We ran PW91 on a sheet of MgZnPI (+1% uniaxial strain in its plane, at right angles to a shortest lattice vector) (remark: doubtful) and found that its electron affinity is 2.19 eV. When β-trisilicon tetranitride ((10-10) biaxial strain, ε = -0.8%) is calculated with RPBE, the E_strained − E_unstrained is 1.958 meV/atom and the direction-averaged in-plane stress σip (positive for tension) is -3.688 GPa. When TaNb3As2P2 in Cm (-2% biaxial strain in the (001) plane) is calculated with r²SCAN, the unit-cell edge length a is 11.85 Å, the lattice constant b is 3.309 Å, the c is 6.934 Å, the ρ is 8.540 g/cm^3, the mean nearest-neighbour distance is 2.535 Å and the distance from tantalum to the closest atom in its first coordination shell is 2.499 Å. When SnSi6C3 in Cm (+1.8% shear strain between [100] and [010]) is calculated with PET-OMAD-S (machine-learned potential), the E_strained − E_unstrained is 0.825 meV/atom and the shear stress σs is 1.073 GPa. When orthorhombic WAl in Cmmm (cell parameters taken from TiW) is calculated with MACE-MPA-0 (machine-learned potential) (remark: without LO-TO splitting), the maximum zone-center phonon frequency (no LO-TO splitting) is 218 cm-1. When W2S3Se in Cm (-2% biaxial strain in the (100) plane) is calculated with PBE+D3(BJ), the E_strained − E_unstrained is 13.56 meV/atom and the direction-averaged in-plane stress σip (positive for tension) is -6.052 GPa. When orthorhombic SnGaAg6 in Pmm2 is calculated with WC, the electronic density of states near the Fermi level (within about 0.2 eV) is 0.268 states/eV per atom. When hexagonal zirconium monosilicide in P6_3/mmc ((0001) biaxial strain, ε = +0.8%) is calculated with GGA-PBEsol, the c is 6.758 Å, the ρ is 4.894 g/cm^3, the mean nearest-neighbour distance is 2.732 Å, the distance from silicon to the closest atom in its first coordination shell is 2.732 Å, the longest Si bond length in the first coordination shell is 2.732 Å and the strain along the (0001) plane normal is -0.657 %. Experimentally, unstrained ZrSi (FeB type, Pnma) has a density of 5.66 g/cm³. When W3TlO9 in P6mm is calculated with GGA-PBEsol, the calculated energy band gap is 0.00 eV. When orthorhombic FeScCa4 in Pnma is calculated with GGA-PBE, the magnetic moment is 0.08 μB per atom. When Bi2TiWO8 in C2 (+2.4% uniaxial strain along [010], other dimensions held) is calculated with GGA-PBE, the mean nearest-neighbour distance is 1.948 Å, the distance from tungsten to the closest atom in its first coordination shell is 1.837 Å and the longest W bond length in the first coordination shell is 1.896 Å. We ran PBE+D3(BJ) on tetragonal ferrous sulfide in P4/nmm and found that its electronic density of states near the Fermi level (within about 0.2 eV) is 0.538 states/eV per atom and its Fermi velocity averaged over the Fermi surface is 3.061 10⁵ m/s. We ran vdW-DF-C09 on Si2GeO6 in C2 and found that its V/N is 12.1 A^3/atom. When hexagonal lanthanum(III) oxide (+1% [0001] uniaxial strain) is calculated with GGA-PBE, the static dielectric constant ε0 is 30.9. In experiments on unstrained La2O3 (hexagonal, P-3m1), the static permittivity is 30. We ran GGA-PBEsol on orthorhombic digold trioxide in Fdd2 (+2.4% [001] uniaxial strain, lateral dimensions fixed) and found that its effective mass of electrons is 0.94 mₑ. We ran GGA-PBEsol on cubic TiKRbCl6 in F-43m (+1% [001] uniaxial strain) and found that its V/N is 26.3 A^3/atom. When hexagonal Ni2SSe in P-6m2 (under an applied pressure of 1.5 GPa) is calculated with SCAN, the electronic density of states near the Fermi level (within about 0.2 eV) is 0.591 states/eV per atom and the Fermi velocity averaged over the Fermi surface is 3.866 10⁵ m/s. When trigonal In3PAsSb in P3m1 is calculated with PET-OMat-S (machine-learned potential), the V/N is 30.8 A^3/atom. When Hf3Ti3NiAl2 in Amm2 is calculated with GGA-PBEsol, the V/N is 17.5 A^3/atom. When TaN in P-6m2 (on the lattice of WN) is calculated with GGA-PBE (remark: without LO-TO splitting), the maximum zone-center phonon frequency (no LO-TO splitting) is 576 cm-1. We ran rev-vdW-DF2 on monoclinic HfSnCu2O4 in Cm (cell parameters taken from Cu2SnGeO4) and found that its electronic density of states near the Fermi level (within about 0.2 eV) is 0.261 states/eV per atom. We ran GGA-PBE on orthorhombic NiCoFe2 in Cmcm (cell parameters taken from Fe2CoPd) and found that its magnetic moment is 2.03 μB per atom. We ran GFN1-xTB (tight binding) on monoclinic W4S3Se5 in Cm (+3% [010] uniaxial strain, lateral dimensions fixed) and found that its E_strained − E_unstrained is 8.890 meV/atom and its uniaxial normal stress (compression negative) is 5.027 GPa. We ran r²SCAN on Ruddlesden-Popper ZrSr2O4 and found that its unit-cell edge length a is 4.123 Å, its c is 12.78 Å, its ρ is 5.051 g/cm^3, its mean nearest-neighbour distance is 2.172 Å, its distance from zirconium to the closest atom in its first coordination shell is 2.061 Å and its longest Zr bond length in the first coordination shell is 2.110 Å.